Rh (Fm-3m), Pt randomly substituted for Rh, 5.8 defects per 100 lattice sites
functional: GGA-PBEsol
smallest nearest-neighbour separation between platinum atoms: 2.70 Å
d_min(Pt–Rh): 2.66 Å
smallest nearest-neighbour separation between rhodium atoms: 2.63 Å